{"formula": "GaInZnO4", "sg": "R3m", "case": "indium-site titanium, ordered model, charge +1, no free-carrier scattering, 1e20 defects/cm³", "xc": "PBEsol (partly with r2SCAN force constants) + T-matrix and Boltzmann transport", "remark": "the same calculation in r2SCAN missed its lab check on dopants that give free carriers; the defect's scattering is probably a little low; the real, disordered material conducts heat much less well", "mean phonon-defect scattering rate (3 THz) [ns⁻¹]": 33}